Simulation summary

Task: estimate the optB88-vdW//rev-vdW-DF2 result for I abstraction from adsorbed SiI2N(C(CH3)(NCH(CH3)2))(CH(CH3)2) to give adsorbed SiIN(C(CH3)(NCH(CH3)2))(CH(CH3)2) and adsorbed I on the Ni/Si-terminated NiSi(010) surface (axes b < a < c) (remark: not checked against measurements).
Answer: reaction energy with each species adsorbed separately -0.61 eV